Calculated properties

Calculations on a Sn-for-In substitution in monoclinic InNaK₂P₂ (C2/c, No. 15) (1 out of 4) with SevenNet-0 (machine-learned potential) yield a substitution energy E_sub of 0.20 eV.